DFT results

According to full matrix elements in PBEsol, on HSE06's bands, chalcopyrite CuBTe₂ (carriers: holes) has a hole mobility calculated with full matrix elements of 3100 cm² V⁻¹ s⁻¹.
At the full matrix elements in PBEsol, on HSE06's bands level, SiC (space group P-3m1, no. 164) (carriers: holes) shows a hole mobility calculated with full matrix elements of 110 cm² V⁻¹ s⁻¹.